DFT results

compound, symmetry, theory, remark, result
CdHgZn2Te4, "Cm, monoclinic", DFT-PBEsol, -, directionally averaged hole effective mass (harmonic mean) 0.093 m₀; modulus of rigidity (Hill average) 18.34 GPa; VRH-averaged elastic modulus E 48.51 GPa; Γ-point frequency of the computational cell's topmost phonon branch 180.1 1/cm; mixing energy relative to HgZnTe2 and CdZnTe2 in the Cm structure 0.554 meV/atom; polycrystalline Poisson's ratio ν (Hill average) 0.323
In4Al4PAs7, "R3m, rhombohedral", AM05, -, directionally averaged hole effective mass (harmonic mean) 0.161 m₀
KHBr2, "I4/mcm, tetragonal", DFT-PBEsol, -, directionally averaged hole effective mass (harmonic mean) 0.972 m₀; modulus of rigidity (Hill average) 7.15 GPa; VRH-averaged elastic modulus E 18.13 GPa; stiffness matrix element C11 26.17 GPa; stiffness matrix element C12 13.62 GPa
CsRbThSnS4, "P2/m, monoclinic", mBEEF, doubtful, directionally averaged hole effective mass (harmonic mean) 0.646 m₀
Cd4SnSiO8, "P2/m, monoclinic", DFT-PBEsol, doubtful, directionally averaged hole effective mass (harmonic mean) 5.134 m₀
BaSr3Li3AgAs4, Cm, DFT-PBEsol, -, directionally averaged hole effective mass (harmonic mean) 0.243 m₀; modulus of rigidity (Hill average) 33.78 GPa; VRH-averaged elastic modulus E 81.02 GPa; Γ-point frequency of the computational cell's topmost phonon branch 413.6 1/cm; mixing energy relative to Ba4Li3AgAs4 and Sr4Li3AgAs4 in the Imm2 structure 3.676 meV/atom; polycrystalline Poisson's ratio ν (Hill average) 0.199
KNa3Cu2As2, "Pm, monoclinic", r²SCAN+D3(BJ), doubtful, directionally averaged hole effective mass (harmonic mean) 0.544 m₀
Na2CdSiSeTe3, "Cm, monoclinic", DFT-r2SCAN, doubtful, directionally averaged hole effective mass (harmonic mean) 0.728 m₀
CsRbGeF4Br2, "I-4m2, tetragonal", DFT (LDA), doubtful, directionally averaged hole effective mass (harmonic mean) 2.671 m₀
ZnCd3S2Te2, Fmm2, LDA+U, -, directionally averaged hole effective mass (harmonic mean) 0.193 m₀
Sr2ZnSbBi, "Cmc21, orthorhombic", optB88-vdW, doubtful: the gap is so narrow that the bands may be inverted, directionally averaged hole effective mass (harmonic mean) 0.113 m₀
Ga2Al4P3As3, "P3m1, trigonal", r²SCAN+D4, -, directionally averaged hole effective mass (harmonic mean) 0.345 m₀
CsRb3Te2, "P-4m2, tetragonal", DFT-PBEsol, -, directionally averaged hole effective mass (harmonic mean) 1.914 m₀; modulus of rigidity (Hill average) 5.15 GPa; VRH-averaged elastic modulus E 13.57 GPa; stiffness matrix element C11 19.13 GPa; stiffness matrix element C12 9.52 GPa
MgHg2Zn5Se8, "P3m1, trigonal", TASK, -, directionally averaged hole effective mass (harmonic mean) 0.420 m₀
RbKAgP, "P21/m, monoclinic", N12, doubtful, directionally averaged hole effective mass (harmonic mean) 2.518 m₀
BeZnSeTe, "P3m1, trigonal", mTASK, -, directionally averaged hole effective mass (harmonic mean) 0.383 m₀